Calculated properties

InZn₂Pd₂Ti (space group P3̄m1, #164) by r2SCAN -> states at the Fermi level 0.68 per eV per atom
Ga₃IrTi₆ (space group P2₁/m, #11) by r2SCAN -> states at the Fermi level 0.53 per eV per atom
Zn₂PtSr₂ (space group C2/m, #12) by r2SCAN -> states at the Fermi level 0.60 per eV per atom
Ni₁₄CoTa (space group Amm2, #38) by r2SCAN -> states at the Fermi level 1.16 per eV per atom
Ir₂Ca₂Ge₂C (space group C2/m, #12) by r2SCAN -> states at the Fermi level 0.42 per eV per atom
Cu₂Mg₂Sr (space group C2/m, #12) by r2SCAN -> states at the Fermi level 0.47 per eV per atom
AuNb₂Ti₅ (space group I4/mmm, #139) by r2SCAN -> states at the Fermi level 1.11 per eV per atom
In₂Rh₂Ca (space group P4/mbm, #127) by r2SCAN -> states at the Fermi level 0.31 per eV per atom
Rh₆MoNb (space group P4/mmm, #123) by r2SCAN -> states at the Fermi level 0.59 per eV per atom
ZnPdCa₂ (space group P2₁/m, #11) by r2SCAN -> states at the Fermi level 0.57 per eV per atom
SnRh (space group P6₃/mmc, #194) by r2SCAN -> states at the Fermi level 0.36 per eV per atom
Ba2PdAu3In4 (space group P-4m2) by r2SCAN -> states at the Fermi level 0.53 per eV per atom